First-principles data

Crystal & Symmetry & System & Method & Remark & Result & experiment \\
\hline
Pb5STe4 & R-3m & - & PET-OMat-S (machine-learned potential) & - & bulk modulus K 40 GPa & - \\
TiGeO4 & I-4 & - & optPBE-vdW & - & median optical transition energy 7.372 eV & - \\
rhombohedral cobalt ruthenium silicide (Co2RuSi2) & R3m & cell parameters taken from Co2NiSi2 & HISS & - & net magnetic moment μ 0.42 μB/atom & - \\
trigonal lead cadmium tin telluride (PbCdSnTe3) & P3m1 & - & PET-OMAD-S (machine-learned potential) & - & formation energy -0.31 eV/atom & - \\
Y3TiN & Pm-3m & - & DFT (LDA) & - & DOS near EF (about ±0.2 eV) 1.508 states/eV per atom; spin polarization near EF 11.72 %; largest on-site spin moment 0.894 μ_B & - \\
tetragonal magnesium zinc oxide (Mg2ZnO3) & I4/mmm & - & MACE-MPA-0 (machine-learned potential) & - & V/N 9.8 Å3/atom & - \\
Cs4Ag2AsSb & Amm2 & - & PET-OMat-S (machine-learned potential) & without LO-TO splitting & highest phonon wavenumber at q = 0 (without LO–TO splitting) 194 cm-1 & - \\
trigonal GeSiC & P-3m1 & - & rVV10 & doubtful: it includes the strain energy of another functional's geometry & formation energy 0.15 eV/atom & - \\
PtI2Br & C2/c & +1% biaxial strain in the (001) plane & r²SCAN0 & - & computed lowest direct bandgap 1.849 eV & - \\
TiMo3Se6Te2 & Imm2 & at 2 GPa & r²SCAN+D3(BJ) & - & computed band gap 0.00 eV & - \\
orthorhombic ZnPb4SeTe4 & Imm2 & cell parameters taken from ZnHg4SeTe4 & DFT-PBEsol & - & computed band gap 0.00 eV & - \\
hexagonal chromium iron boride (CrFeB4) & P6/mmm & - & PET-OMat-S (machine-learned potential) & - & V/N 7.4 Å3/atom & - \\
tetragonal intermetallic HfCoAl5 & P4/mmm & - & BEEF-vdW & - & formation energy -0.43 eV/atom & - \\
C8H16N2O8S2 & P-1 & -0.5% uniaxial strain along [001] & HSE06+D3 & - & computed lowest direct bandgap 4.804 eV & - \\
tetragonal cadmium tin selenide (Cd3SnSe4) & I-42m & - & DFT (LDA) & doubtful: it includes the strain energy of another functional's geometry & formation energy -0.38 eV/atom & - \\
tetragonal intermetallic V7Ni & I4/mmm & - & WC & - & V/N 12.7 Å3/atom & - \\
tetragonal Ba4SbTe2I & I4/mmm & - & DFT-PBEsol & - & bulk modulus K 28 GPa & - \\
IrNi5 & P-62m & at 4 GPa & DFT-PBEsol & - & net magnetic moment μ 0.63 μB/atom & - \\
CrMoO6 & P4/mmm & at 5 GPa & MACE-MPA-0 (machine-learned potential) & - & V/N 13.2 Å3/atom & - \\
tetragonal In4PSb3 & I-42m & cell parameters taken from In4AsSb3 & DFT (r2SCAN) & - & average nearest-neighbor distance ⟨dNN⟩ 2.705 Å; P-site bond length averaged over the 4 nearest neighbours 2.615 Å & - \\
hexagonal cerium cobalt boride (CeCo3B2) & P6/mmm & +3% equibiaxial strain in (0001), other strain components zero & GAM & - & computed band gap 0.00 eV & unstrained CeCo3B2 (P6/mmm): band gap 0 eV (a metal, no gap) \\
triclinic C18H14O2Se2 & P-1 & (001) plane strained biaxially by +3% & AK13 & - & computed band gap 1.21 eV & - \\
graphite (C) & P63/mmc & +3% shear strain between [11-20] and [0001] & vdW-DF3-opt2 & - & strain energy 0.142 meV/atom; shear stress 0.173 GPa & - \\
rhombohedral lithium lanthanum sulfide (LiLaS2) & R-3m & - & WC & - & computed band gap 2.02 eV & - \\